| crystal | case | theory | remark | average bond length d_avg of O coordinated to 4 metal atoms at the surface with negative polarization charge [Å] | average Bader charge of O bonded to 4 cations at the negative polar face [e] |
|---|---|---|---|---|---|
| isolated slab with 6 metal-atom layers built from bulk ferroelectric Pca21 HfO2 in the (001) orientation | polar axis c, 1×2 cell, with 1 × (F⁻ added on the positive face and O replaced by F on the negative face) per 52 Å² cell | r2SCAN+rVV10 | not checked against measurements | 2.22 | -1.36 |
| isolated slab with 6 metal-atom layers built from bulk ferroelectric Pca21 Hf0.5Zr0.5O2 in the (001) orientation | polar axis c, Hf and Zr in alternate planes, with 1 × (O replaced by NH) on each face per 26 Å² cell, faces named by its polarization as cut | r2SCAN+rVV10 | not checked against measurements; the film left that phase as it relaxed, and what it became depends on the search | 2.23 | -1.37 |